In4GaAl3Sb8 in R3m, Cd substituting for In (site 1 of 2), 1 in 8; DFT (r2SCAN); energy of substitution 0.63 eV
cubic Laves phase Al₂La in Fd-3m, #227, Cd at the Al position (Cd(Al)), 1 in 32; DFT (r2SCAN); energy of substitution 0.33 eV
half-Heusler IrTaGe, Co at the Ir position (Co(Ir)), 1 in 8; DFT (LDA) (remark: doubtful: it includes the strain energy of another functional's geometry); energy of substitution 0.25 eV
AgGeTaO₅ in C2/c, #15, Na at the Ag position (Na(Ag)), 1 in 4; hybrid DFT (HSE06) (remark: doubtful: it includes the strain energy of another functional's geometry); energy of substitution -3.33 eV
BaH₅O₃Br in P4/nmm, #129, N at the O position (N(O)) (1-fold site), 1 in 12; r2SCAN+D3(BJ); energy of substitution 4.77 eV
Nb3Ru4In in R-3m, Zr substituting for Nb (8-fold site), 1 in 12; DFT (r2SCAN); energy of substitution -0.92 eV
In₃Au₄Sb₃Bi₂ in Cm, #8, Ge at the Bi position (Ge(Bi)) (next to 4 Au and 6 Sb), 1 in 6; DFT (PBEsol); energy of substitution 0.30 eV
Sc₂S₃ in R-3, #148, Ti at the Sc position (Ti(Sc)) (site 1 of 3), 1 in 12; DFT (r2SCAN); energy of substitution 1.77 eV
Al₂GaZnMg in I4mm, #107, Li at the Mg position (Li(Mg)), 1 in 5; DFT (PBEsol); energy of substitution -0.17 eV
cubic perovskite CaRbH₃, Ag at the Ca position (Ag(Ca)), 1 in 8; BLYP; energy of substitution 4.19 eV
InAgSe₂ in R-3m, #166, Ni at the Ag position (Ni(Ag)), 1 in 7; SCAN+rVV10 (remark: doubtful: it includes the strain energy of another functional's geometry); energy of substitution -0.04 eV
Ti3AlC2 in P63/mmc, B substituting for C, 1 in 16; r2SCAN+SOC; energy of substitution 1.55 eV
PtTiTe₄ in P-3m1, #164, Bi at the Te position (Bi(Te)) (next to 3 Ti), 1 in 16; optB88-vdW; energy of substitution 1.10 eV
ZnCd₅Se₃Te₃ in P3m1, #156, Sb at the Te position (Sb(Te)) (site 2 of 3), 1 in 9; MACE-MPA-0 (machine-learned potential); energy of substitution 1.23 eV
Pb₄SSe₃ in Imm2, #44, Sb at the Pb position (Sb(Pb)) (site 2 of 3), 1 in 16; SevenNet-0 (machine-learned potential); energy of substitution 0.87 eV
MgCu4In in F-43m, Fe substituting for Cu, 1 in 16; DFT (PBEsol); energy of substitution 0.89 eV
FeRuSrO₆ in P312, #149, Os at the Fe position (Os(Fe)), 1 in 6; DFT (r2SCAN); energy of substitution 0.06 eV
GaAuTe₂ in P1, #1, Si at the Ga position (Si(Ga)) (next to 1 Au and 4 Te), 1 in 8; optB88-vdW (remark: doubtful: it includes the strain energy of another functional's geometry); energy of substitution 1.29 eV
orthorhombic ZnSiN₂ in Pna2₁, #33, Cu at the Zn position (Cu(Zn)), 1 in 8; OFR2 (remark: doubtful: it includes the strain energy of another functional's geometry); energy of substitution 2.18 eV
GaAl2N2P in P1, Ge substituting for Al (site 3 of 4), 1 in 8; hybrid DFT (HSE06) (remark: doubtful: it includes the strain energy of another functional's geometry); energy of substitution 3.56 eV
Cu3AsS4 in I-42m, Se substituting for As, 1 in 4; DFT (r2SCAN); energy of substitution 1.66 eV
Cr23C6 in Fm-3m, S substituting for C, 1 in 6; DFT (PBEsol); energy of substitution 0.20 eV
Ga₂Ti₃N in P4₁32, #213, P at the N position (P(N)), 1 in 4; BEEF-vdW; energy of substitution 1.46 eV
PbB₄O₇ in Pmn2₁, #31, P at the O position (P(O)) (site 1 of 4), 1 in 28; DFT (r2SCAN); energy of substitution 7.44 eV